## polar orthorhombic (Pca21) HfO2 with Si on 6.25% of the cation sites, with the dopants filling adjacent cation planes in turn, normal to the polar phase's b axis, stress-free, Hf30Si2O64 cell, uniform polarization reversal with oxygen crossing the cation planes, through Pbcm
r²SCAN+rVV10 results
mean displacement of the anion sublattice relative to the cation sublattice: 0.786 Å
path-averaged effective charge of an anion: -2.05 e

## polar orthorhombic HfO2 (space group 29) with a cation-site Ce fraction of 6.25%, (111) thin film, in-plane biaxial strain -3%, one Hf30Ce2O64 quasirandom supercell, homogeneous ferroelectric switching with the path passing through the tetragonal polymorph
r²SCAN+rVV10 results
mean displacement of the anion sublattice relative to the cation sublattice: 0.595 Å
path-averaged effective charge of an anion: -1.95 e

## polar orthorhombic (Pca21) Hf0.5Zr0.5O2 with Ga on 3.12% of the cation sites and Ta on 3.12% of the cation sites, stress-free, one quasi-random Hf15Zr15GaTaO64 cell, uniform polarization reversal with oxygen crossing the cation planes, through Pbcm
r²SCAN+rVV10 results
mean displacement of the anion sublattice relative to the cation sublattice: 0.715 Å
path-averaged effective charge of an anion: -2.03 e

## polar orthorhombic (Pca21) Hf0.5Zr0.5O2, (111) film at +1% biaxial strain, one quasi-random Hf16Zr16O64 cell, uniform polarization reversal with oxygen crossing the cation planes, through Pbcm
r²SCAN+rVV10 results
mean displacement of the anion sublattice relative to the cation sublattice: 0.714 Å
path-averaged effective charge of an anion: -2.04 e

## Hf0.5Zr0.5O2:Mg (Pca2₁, 3.12% cation-site substitution, 1.56% of O sites vacant for charge balance), uniform cation-plane-crossing switching path through Pbcm (oxygen crosses), (001) film, ε_biax = -1%, one quasirandom Zr16Hf15MgO63 cell
r²SCAN+rVV10 results
mean displacement of the anion sublattice relative to the cation sublattice: 0.695 Å
path-averaged effective charge of an anion: -1.98 e

## (Zn, Si)-codoped w-AlN with Zn on 8.33% and Si on 8.33% of cation sites, film orientation (0001), biaxial strain 0%, one Al40Zn4Si4N48 SQS, switching path: uniform, via layered hexagonal
r²SCAN+rVV10 results
mean displacement of the anion sublattice relative to the cation sublattice: 1.190 Å
path-averaged effective charge of an anion: -2.97 e

## polar orthorhombic Hf0.5Zr0.5O2 (space group 29) with a cation-site Ge fraction of 6.25%, film orientation (001), biaxial strain +1%, one Hf15Zr15Ge2O64 SQS, switching path: uniform, polar ↔ spacer layer swap
r²SCAN+rVV10 results
mean displacement of the anion sublattice relative to the cation sublattice: 0.447 Å
path-averaged effective charge of an anion: -1.89 e

## wurtzite AlN with Mg on 12.5% of the cation sites and Hf on 12.5% of the cation sites, stress-free, one quasi-random Al36Mg6Hf6N48 cell, uniform polarization reversal through the layered hexagonal structure
r²SCAN+rVV10 results
mean displacement of the anion sublattice relative to the cation sublattice: 1.102 Å
path-averaged effective charge of an anion: -3.00 e

## polar orthorhombic (Pca21) Hf0.5Zr0.5O2 with Y on 6.25% of the cation sites and Ta on 6.25% of the cation sites, stress-free, one quasi-random Hf14Zr14Y2Ta2O64 cell, uniform polarization reversal with the polar and spacer layers swapping roles
r²SCAN+rVV10 results
mean displacement of the anion sublattice relative to the cation sublattice: 0.570 Å
path-averaged effective charge of an anion: -1.96 e

## polar orthorhombic (Pca2_1) HfO2, Sc on 6.25% of cation sites, compensating O vacancies on 1.56% of O sites, uncompensated O vacancies on 1.56% of O sites, zero stress, single Hf30Sc2O62 SQS, homogeneous polarization switching via Pbcm, O ions crossing the cation planes
r²SCAN+rVV10 results
mean displacement of the anion sublattice relative to the cation sublattice: 0.707 Å
path-averaged effective charge of an anion: -2.03 e

## Ga/Ta co-substituted Pca2₁ HfO2 (Ga on 12.5% of cation sites, Ta on 12.5% of cation sites), stress-free boundary conditions, one quasirandom Hf24Ga4Ta4O64 simulation cell, whole-cell polarization switching that swaps polar and spacer layers
r²SCAN+rVV10 results
mean displacement of the anion sublattice relative to the cation sublattice: 0.466 Å
path-averaged effective charge of an anion: -1.93 e

## wurtzite Al0.67Sc0.33N with Zn on 4.17% of the cation sites and Ti on 4.17% of the cation sites, stress-free, one quasi-random Al28Sc16Ti2Zn2N48 cell, uniform polarization reversal through the layered hexagonal structure
r²SCAN+rVV10 results
mean displacement of the anion sublattice relative to the cation sublattice: 1.032 Å
path-averaged effective charge of an anion: -3.04 e